{"compound": "LaNiSi", "space_group": "I4_1md, no. 109", "system": "r2SCAN structure", "method": "PBEsol + Boltzmann transport with a constant mean free path", "remark": "the same calculation in r2SCAN missed its lab check; a component's sign depends on the scattering that is assumed", "ordinary weak-field Hall coefficient at 295 K (negative if electron-like) (field along a) [×10⁻¹⁰ m³/C]": 2.89, "ordinary weak-field Hall coefficient at 295 K (negative if electron-like) (field along c) [×10⁻¹⁰ m³/C]": -0.493, "ordinary weak-field Hall coefficient at 295 K (negative if electron-like) (averaged over directions) [×10⁻¹⁰ m³/C]": 1.76}
{"compound": "GaNb4S8", "space_group": "F-43m", "system": "r2SCAN structure", "method": "r²SCAN + Boltzmann transport with a constant mean free path", "remark": "this method missed its lab check", "ordinary weak-field Hall coefficient at 295 K (negative if electron-like) [×10⁻¹⁰ m³/C]": -9.33}
{"compound": "Pd5As", "space_group": "C2/m", "system": "r2SCAN structure, axes a < b < c", "method": "PBEsol + Boltzmann transport with a constant mean free path", "remark": "the same calculation in r2SCAN missed its lab check", "ordinary weak-field Hall coefficient at 295 K (negative if electron-like) (averaged over directions) [×10⁻¹⁰ m³/C]": -0.846}
{"compound": "ScNi4As2", "space_group": "P42/mnm", "system": "r2SCAN structure", "method": "r²SCAN + spin-orbit coupling + Boltzmann transport with a constant relaxation time", "remark": "the same calculation in r2SCAN missed its lab check on Hall coefficients for a constant mean free path; the mean Hall coefficient's sign depends on the scattering that is assumed; so anisotropic that a polycrystal's value can lie far from the mean", "ordinary weak-field Hall coefficient at 295 K (negative if electron-like) (field along a) [×10⁻¹⁰ m³/C]": 1.02, "ordinary weak-field Hall coefficient at 295 K (negative if electron-like) (field along c) [×10⁻¹⁰ m³/C]": 5.18, "ordinary weak-field Hall coefficient at 295 K (negative if electron-like) (averaged over directions) [×10⁻¹⁰ m³/C]": 2.40}
{"compound": "TlCu2Te2", "space_group": "I4/mmm, no. 139", "system": "r2SCAN structure", "method": "r²SCAN + spin-orbit coupling + Boltzmann transport with a constant mean free path", "remark": "the same calculation in r2SCAN missed its lab check; the mean Hall coefficient's sign depends on the scattering that is assumed; so anisotropic that a polycrystal's value can lie far from the mean", "ordinary weak-field Hall coefficient at 295 K (negative if electron-like) (field along a) [×10⁻¹⁰ m³/C]": 0.272, "ordinary weak-field Hall coefficient at 295 K (negative if electron-like) (field along c) [×10⁻¹⁰ m³/C]": 5.38, "ordinary weak-field Hall coefficient at 295 K (negative if electron-like) (averaged over directions) [×10⁻¹⁰ m³/C]": 1.97}
{"compound": "LaRhSi", "space_group": "P213", "system": "r2SCAN structure", "method": "r²SCAN + Boltzmann transport with a constant relaxation time", "remark": "this method missed its lab check on Hall coefficients for a constant mean free path", "ordinary weak-field Hall coefficient at 295 K (negative if electron-like) [×10⁻¹⁰ m³/C]": 10.9}
{"compound": "BaPd4B", "space_group": "Pnma, no. 62", "system": "r2SCAN structure, axes b < a < c", "method": "LAK + Boltzmann transport with a constant mean free path", "remark": "the same calculation in r2SCAN missed its lab check; the mean Hall coefficient's sign depends on the scattering that is assumed; so anisotropic that a polycrystal's value can lie far from the mean", "ordinary weak-field Hall coefficient at 295 K (negative if electron-like) (field along a) [×10⁻¹⁰ m³/C]": 15.8, "ordinary weak-field Hall coefficient at 295 K (negative if electron-like) (field along b) [×10⁻¹⁰ m³/C]": -3.51, "ordinary weak-field Hall coefficient at 295 K (negative if electron-like) (field along c) [×10⁻¹⁰ m³/C]": -8.49, "ordinary weak-field Hall coefficient at 295 K (negative if electron-like) (averaged over directions) [×10⁻¹⁰ m³/C]": 1.26}
{"compound": "BaNb4O6", "space_group": "P4/mmm", "system": "r2SCAN structure", "method": "PBEsol + Boltzmann transport with a constant relaxation time", "remark": "the same calculation in r2SCAN missed its lab check on Hall coefficients for a constant mean free path", "ordinary weak-field Hall coefficient at 295 K (negative if electron-like) (field along a) [×10⁻¹⁰ m³/C]": -1.84, "ordinary weak-field Hall coefficient at 295 K (negative if electron-like) (field along c) [×10⁻¹⁰ m³/C]": -1.16, "ordinary weak-field Hall coefficient at 295 K (negative if electron-like) (averaged over directions) [×10⁻¹⁰ m³/C]": -1.61}
{"compound": "CaZnPb", "space_group": "P6_3/mmc, no. 194", "system": "r2SCAN structure", "method": "PBEsol + Boltzmann transport with a constant mean free path", "remark": "the same calculation in r2SCAN missed its lab check; the mean Hall coefficient's sign depends on the scattering that is assumed; so anisotropic that a polycrystal's value can lie far from the mean", "ordinary weak-field Hall coefficient at 295 K (negative if electron-like) (field along a) [×10⁻¹⁰ m³/C]": -6.81, "ordinary weak-field Hall coefficient at 295 K (negative if electron-like) (field along c) [×10⁻¹⁰ m³/C]": -15.1, "ordinary weak-field Hall coefficient at 295 K (negative if electron-like) (averaged over directions) [×10⁻¹⁰ m³/C]": -9.58}
{"compound": "LaPd2Ge2", "space_group": "I4/mmm", "system": "r2SCAN structure", "method": "HSE06 + Boltzmann transport with a constant relaxation time", "remark": "the same calculation in r2SCAN missed its lab check on Hall coefficients for a constant mean free path", "ordinary weak-field Hall coefficient at 295 K (negative if electron-like) (field along a) [×10⁻¹⁰ m³/C]": 1.98, "ordinary weak-field Hall coefficient at 295 K (negative if electron-like) (field along c) [×10⁻¹⁰ m³/C]": -1.78, "ordinary weak-field Hall coefficient at 295 K (negative if electron-like) (averaged over directions) [×10⁻¹⁰ m³/C]": 0.724}
{"compound": "orthorhombic CuS", "system": "r2SCAN structure, axes a < b < c", "method": "HSE06 + Boltzmann transport with a constant mean free path", "remark": "the same calculation in r2SCAN missed its lab check; so anisotropic that a polycrystal's value can lie far from the mean", "ordinary weak-field Hall coefficient at 295 K (negative if electron-like) (field along a) [×10⁻¹⁰ m³/C]": 3.74, "ordinary weak-field Hall coefficient at 295 K (negative if electron-like) (field along b) [×10⁻¹⁰ m³/C]": 4.00, "ordinary weak-field Hall coefficient at 295 K (negative if electron-like) (field along c) [×10⁻¹⁰ m³/C]": 6.55, "ordinary weak-field Hall coefficient at 295 K (negative if electron-like) (averaged over directions) [×10⁻¹⁰ m³/C]": 4.76}
{"compound": "Li2Ca", "space_group": "Fd-3m, no. 227", "system": "r2SCAN structure", "method": "HSE06 + Boltzmann transport with a constant mean free path", "remark": "the same calculation in r2SCAN missed its lab check", "ordinary weak-field Hall coefficient at 295 K (negative if electron-like) [×10⁻¹⁰ m³/C]": -1.40}
{"compound": "Cu4Al", "space_group": "P2_13, no. 198", "system": "r2SCAN structure", "method": "HSE06 + Boltzmann transport with a constant mean free path", "remark": "the same calculation in r2SCAN missed its lab check; the mean Hall coefficient's sign depends on the scattering that is assumed", "ordinary weak-field Hall coefficient at 295 K (negative if electron-like) [×10⁻¹⁰ m³/C]": 2.99}
{"compound": "Cu3Ti-type Cu3Sn", "system": "r2SCAN structure, axes a < c < b", "method": "PBEsol + Boltzmann transport with a constant relaxation time", "remark": "the same calculation in r2SCAN missed its lab check on Hall coefficients for a constant mean free path", "ordinary weak-field Hall coefficient at 295 K (negative if electron-like) (field along a) [×10⁻¹⁰ m³/C]": 0.292, "ordinary weak-field Hall coefficient at 295 K (negative if electron-like) (field along b) [×10⁻¹⁰ m³/C]": 0.479, "ordinary weak-field Hall coefficient at 295 K (negative if electron-like) (field along c) [×10⁻¹⁰ m³/C]": 1.12, "ordinary weak-field Hall coefficient at 295 K (negative if electron-like) (averaged over directions) [×10⁻¹⁰ m³/C]": 0.630}
{"compound": "Y5Si3C", "space_group": "P6_3/mcm, no. 193", "system": "r2SCAN structure", "method": "HSE06 + Boltzmann transport with a constant relaxation time", "remark": "the same calculation in r2SCAN missed its lab check on Hall coefficients for a constant mean free path; so anisotropic that a polycrystal's value can lie far from the mean", "ordinary weak-field Hall coefficient at 295 K (negative if electron-like) (field along a) [×10⁻¹⁰ m³/C]": 8.79, "ordinary weak-field Hall coefficient at 295 K (negative if electron-like) (field along c) [×10⁻¹⁰ m³/C]": -39.2, "ordinary weak-field Hall coefficient at 295 K (negative if electron-like) (averaged over directions) [×10⁻¹⁰ m³/C]": -7.22}
{"compound": "Nb2Be17", "space_group": "R-3m", "system": "r2SCAN structure", "method": "PBEsol + Boltzmann transport with a constant relaxation time", "remark": "the same calculation in r2SCAN missed its lab check on Hall coefficients for a constant mean free path", "ordinary weak-field Hall coefficient at 295 K (negative if electron-like) (field along a) [×10⁻¹⁰ m³/C]": 4.93, "ordinary weak-field Hall coefficient at 295 K (negative if electron-like) (field along c) [×10⁻¹⁰ m³/C]": 1.17, "ordinary weak-field Hall coefficient at 295 K (negative if electron-like) (averaged over directions) [×10⁻¹⁰ m³/C]": 3.67}